{"formula": "Nb2WSe6", "sg": "C2/m", "xc": "PBEsol+DMFT", "calculated VBM–CBM gap [eV]": 0.00}
{"formula": "Cd3SSe2", "sg": "P63mc", "case": "neutral native Cd interstitial, 48-atom host supercell", "xc": "optB88-vdW", "calculated gap between the highest occupied and lowest unoccupied levels [eV]": 0.000}
{"formula": "Ni3In", "sg": "P63/mmc", "case": "(0001) surface, 10.4 Å film", "xc": "HSE06 hybrid DFT", "remark": "doubtful", "electron work function [eV]": 4.19}
{"formula": "RuO2", "sg": "P42/mnm", "xc": "DFT (PBEsol)", "heat of formation [eV atom⁻¹]": -1.11, "observed": "formation enthalpy = -72.8 kcal/mol (298 K)"}